Computed values

| Crystal | System | Method | Remark | Result |
|---|---|---|---|---|
| tetragonal (P42/nmc) HfO2 with Al on 6.25% of the cation sites and Ta on 6.25% of the cation sites | stress-free, one quasi-random Hf28Al2Ta2O64 cell | r2SCAN+rVV10 | the tetragonal cell is distorted, and is tetragonal only on average | ECN of Al 4.0; d_mean(Al), bond length 1.799 Å; ECN of Hf 6.3; d_mean(Hf), bond length 2.114 Å; ECN of Ta 6.3; d_mean(Ta), bond length 2.029 Å |
| (Be, Ge)-codoped w-AlN with Be on 16.7% and Ge on 16.7% of cation sites | cell and ions relaxed to zero stress, single Al32Be8Ge8N48 SQS cell | r2SCAN+rVV10 | - | ECN of Al 4.0; d_mean(Al), bond length 1.880 Å; ECN of Be 3.8; d_mean(Be), bond length 1.802 Å; ECN of Ge 3.9; d_mean(Ge), bond length 1.863 Å |
| cubic zinc-blende AlN with 8.33% of the cations substituted by Ca and 8.33% by Ge | cell and ions relaxed to zero stress, single Al40Ca4Ge4N48 SQS cell | r2SCAN+rVV10 | - | ECN of Al 3.9; d_mean(Al), bond length 1.896 Å; ECN of Ge 3.9; d_mean(Ge), bond length 1.884 Å; ECN of Ca 4.0; d_mean(Ca), bond length 2.228 Å |
| P42/nmc-phase ZrO2 with 6.25% Al and 6.25% Y cation substitution, compensated by vacancies on 3.12% of the O sites | cell and ions relaxed to zero stress, single Zr28Al2Y2O62 SQS cell | r2SCAN+rVV10 | - | ECN of Al 4.0; d_mean(Al), bond length 1.834 Å; ECN of Zr 6.7; d_mean(Zr), bond length 2.150 Å; ECN of Y 7.7; d_mean(Y), bond length 2.330 Å |
| Gd-doped zinc-blende AlN (33.3% of cations replaced) | cell and ions relaxed to zero stress, single Al32Gd16N48 SQS cell | r2SCAN+rVV10 | - | ECN of Al 3.9; d_mean(Al), bond length 1.922 Å; ECN of Gd 4.0; d_mean(Gd), bond length 2.258 Å; ECN of N 3.3; d_mean(N), bond length 1.965 Å |
| (Mg, V)-codoped w-AlN with Mg on 25% and V on 12.5% of cation sites | cell and ions relaxed to zero stress, single Al30Mg12V6N48 SQS cell | r2SCAN+rVV10 | - | ECN of Al 3.8; d_mean(Al), bond length 1.890 Å; ECN of V 3.9; d_mean(V), bond length 1.821 Å; ECN of Mg 3.9; d_mean(Mg), bond length 2.029 Å |
| layered hexagonal (held flat) AlN with Y on 16.7% of the cation sites | clamped to the wurtzite phase's (0001) plane at +1% biaxial strain, one quasi-random Al40Y8N48 cell | r2SCAN+rVV10 | - | ECN of Al 3.5; d_mean(Al), bond length 1.861 Å; ECN of Y 4.5; d_mean(Y), bond length 2.178 Å; ECN of N 3.3; d_mean(N), bond length 1.879 Å |
| B-doped wurtzite Al0.75Sc0.25N with B on 8.33% of cation sites | (0001) layer biaxially strained by -1%, one Al32Sc12B4N48 quasirandom cell, no configurational averaging | r2SCAN+rVV10 | - | ECN of Al 4.0; d_mean(Al), bond length 1.890 Å; ECN of B 2.9; d_mean(B), bond length 1.505 Å; ECN of Sc 3.9; d_mean(Sc), bond length 2.063 Å |
| Al0.75Sc0.25N (wurtzite), Si content 6.25% of cation sites, compensating cation vacancies 2.08% of cation sites | (0001) layer biaxially strained by -1%, one Al32Sc12Si3N48 quasirandom cell, no configurational averaging | r2SCAN+rVV10 | - | ECN of Al 3.9; d_mean(Al), bond length 1.889 Å; ECN of Sc 4.0; d_mean(Sc), bond length 2.066 Å; ECN of Si 3.9; d_mean(Si), bond length 1.767 Å |
| (Zn, Si)-codoped w-AlN with Zn on 16.7% and Si on 16.7% of cation sites | (0001) layer biaxially strained by -2%, one Al32Zn8Si8N48 quasirandom cell, no configurational averaging | r2SCAN+rVV10 | - | ECN of Al 3.9; d_mean(Al), bond length 1.863 Å; ECN of Zn 3.9; d_mean(Zn), bond length 1.986 Å; ECN of Si 3.9; d_mean(Si), bond length 1.754 Å |
| rock salt AlN with La on 4.17% of the cation sites | stress-free, one quasi-random Al46La2N48 cell | r2SCAN+rVV10 | - | ECN of Al 5.8; d_mean(Al), bond length 2.037 Å; ECN of La 6.0; d_mean(La), bond length 2.292 Å; ECN of N 5.7; d_mean(N), bond length 2.042 Å |
| layered hexagonal (held flat) AlN with Zr on 6.25% of the cation sites and compensating vacancies on 2.08% of the cation sites | stress-free, one quasi-random Al44Zr3N48 cell | r2SCAN+rVV10 | - | ECN of Al 4.6; d_mean(Al), bond length 1.948 Å; ECN of Zr 4.8; d_mean(Zr), bond length 2.090 Å; ECN of N 4.5; d_mean(N), bond length 1.955 Å |
| nonpolar layered hexagonal AlN with its layers held flat and magnesium substituting for 2.08% of the cations and oxygen for 2.08% of the anions | cell and ions relaxed to zero stress, single Al47MgN47O SQS cell | r2SCAN+rVV10 | - | ECN of Al 4.7; d_mean(Al), bond length 1.944 Å; ECN of Mg 4.9; d_mean(Mg), bond length 2.053 Å; ECN of N 4.7; d_mean(N), bond length 1.945 Å |
| wurtzite Al0.75Sc0.25N with Zr on 6.25% of the cation sites and compensating vacancies on 2.08% of the cation sites | (0001) film at -3% biaxial strain, one quasi-random Al32Sc12Zr3N48 cell | r2SCAN+rVV10 | - | ECN of Al 4.0; d_mean(Al), bond length 1.881 Å; ECN of Sc 3.9; d_mean(Sc), bond length 2.056 Å; ECN of Zr 4.4; d_mean(Zr), bond length 2.084 Å |
| monoclinic (P21/c) ZrO2 with Al on 6.25% of the cation sites and compensating vacancies on 1.56% of the O sites | clamped to the polar phase's (001) plane at 0% biaxial strain, in its own lowest orientation, one quasi-random Zr30Al2O63 cell | r2SCAN+rVV10 | - | ECN of Al 5.2; d_mean(Al), bond length 1.924 Å; ECN of Zr 6.6; d_mean(Zr), bond length 2.134 Å; ECN of O 3.3; d_mean(O), bond length 2.119 Å |
| P42/nmc-phase ZrO2 with 6.25% Al and 3.12% Ce cation substitution, compensated by vacancies on 1.56% of the O sites | cell and ions relaxed to zero stress, single Zr29Al2CeO63 SQS cell | r2SCAN+rVV10 | - | ECN of Al 4.0; d_mean(Al), bond length 1.796 Å; ECN of Zr 6.5; d_mean(Zr), bond length 2.144 Å; ECN of Ce 7.2; d_mean(Ce), bond length 2.297 Å |
| wurtzite Al0.75Sc0.25N with Y on 16.7% of the cation sites | (0001) film at -1% biaxial strain, one quasi-random Al28Sc12Y8N48 cell | r2SCAN+rVV10 | - | ECN of Al 3.9; d_mean(Al), bond length 1.910 Å; ECN of Y 4.0; d_mean(Y), bond length 2.209 Å; ECN of Sc 4.0; d_mean(Sc), bond length 2.088 Å |
| polar orthorhombic (Pca21) Hf0.5Zr0.5O2 with Al on 6.25% of the cation sites and compensating vacancies on 1.56% of the O sites | ε_xx = ε_yy = +2% referred to the polar phase's (111) plane, this phase's own lowest-energy orientation, one SQS realization, Hf15Zr15Al2O63 | r2SCAN+rVV10 | - | ECN of Al 5.1; d_mean(Al), bond length 1.910 Å; ECN of Hf 6.5; d_mean(Hf), bond length 2.127 Å; ECN of Zr 6.4; d_mean(Zr), bond length 2.137 Å |
| Al0.83Sc0.17N in the NaCl (B1) structure containing 8.33% yttrium on the metal sites | cell and ions relaxed to zero stress, single Al36Sc8Y4N48 SQS cell | r2SCAN+rVV10 | - | ECN of Al 5.8; d_mean(Al), bond length 2.064 Å; ECN of Sc 5.8; d_mean(Sc), bond length 2.163 Å; ECN of Y 5.9; d_mean(Y), bond length 2.252 Å |